Compound & Case & Theory & Remark & C_Q(¹⁷O) [MHz] \\
\hline
amorphous InGaZnO4 & O atom (bonded to 1 In and 2 Ga; 3.22 Å from the defect) at an O vacancy (charge 0; the missing O was bonded to 2 In and 1 Ga; nearest metals In at 1.9 Å, In at 1.9 Å, Ga at 3.0 Å, In at 3.1 Å and Ga at 3.5 Å) & HSE06 on r2SCAN geometries & such values missed their lab check; a learned potential made the glass & 5.91 \\
a-In–Ga–Zn–O with cation ratio In:Ga:Zn = 3:2:1 & O atom (bonded to 2 In and 1 Ga; 3.22 Å from the defect) at interstitial H (charge -1; as a hydroxyl; nearest metals In at 2.6 Å, In at 2.7 Å, In at 2.9 Å, In at 2.9 Å and Ga at 3.2 Å) & HSE06 on r2SCAN geometries & such values missed their lab check; a learned potential made the glass; it may ionize in a larger cell; metals trap two of the electrons, and in HSE06 such forms are almost never as stable as charge +1 & 6.05 \\
amorphous In-Ga-Zn oxide (In:Ga:Zn = 1:1:2) & O atom (bonded to 1 In, 1 Ga and 2 Zn; 3.27 Å from the defect) at interstitial H (charge -1; as H on metal; nearest metals Ga at 1.7 Å, In at 1.9 Å, Zn at 2.7 Å, In at 3.1 Å and Zn at 3.2 Å) & LAK on r2SCAN geometries & such values missed their lab check; a learned potential made the glass; usually not the lowest form at this charge & -3.29 \\